First-principles data

KCu3As2 [R-3m] by HSE06+D3 → density 5.68 g/cm^3, ΔE vs. competing phases 141 meV atom⁻¹